Calculations on a Zn atom (bonded to 4 O at 1.88 to 2.13 Å) in a-InGaZnO4 (low density, 4.75 g/cc) (pristine, quenched model 4) with HSE06 on r2SCAN geometries (remark: such values missed their lab check; a learned potential made the glass; the sign means little, as η is near 1) yield a ⁶⁷Zn C_Q of -27.3 MHz.